{"compound": "gas-phase oxidative addition of CH3CH2I to Rh(Me-amd)(CO)2, giving Rh(Me-amd)(C2H5)I(CO)2", "system": "Me-amd: N,N'-dimethylacetamidinate", "method": "PW6B95-D3(BJ)//ωB97X-D3(BJ)", "remark": "the same calculation in ωB97M-V missed its lab check on activation energies; backside and radical paths weren't searched", "Δ‡H at 298 K (singlet PES, referenced to separated reactants) [kJ mol⁻¹]": 148.2}
{"compound": "the gas-phase protolysis TaClF4 + HCl → TaCl2F3 + HF", "method": "ωB97M-V//ωB97X-D3(BJ)", "remark": "this method missed its lab check on activation energies; the saddle lies below the separated products", "Δ‡H at 298 K (singlet PES, referenced to separated reactants) [kJ mol⁻¹]": 17.7}
{"compound": "gas-phase GeH4 activation by PtCl2(CO)2 through oxidative addition to yield PtH(GeH3)Cl2(CO)2", "method": "r2SCAN-D4//ωB97X-D3(BJ)", "remark": "the same calculation in ωB97M-V missed its lab check on activation energies", "Δ‡H at 298 K (singlet PES, referenced to separated reactants) [kJ mol⁻¹]": 91.6}
{"compound": "gas-phase reaction Hf(MeCp)2(CH3)2 + cyclo[NHSiH2NHSiH2] → Hf(NHSiH2NHSiH2(cyclo[C(CH3)CHCHCHCH]))(MeCp)(CH3)2", "system": "second reactant: a molecular model of a silazane ring of two Si; surface modeled: silicon nitride", "method": "PW6B95-D3(BJ)//ωB97X-D3(BJ)", "remark": "not checked against measurements; a structure keeps a stray imaginary mode; a lower saddle may exist", "Δ‡H at 298 K (singlet PES, referenced to separated reactants) [kJ mol⁻¹]": 124.9}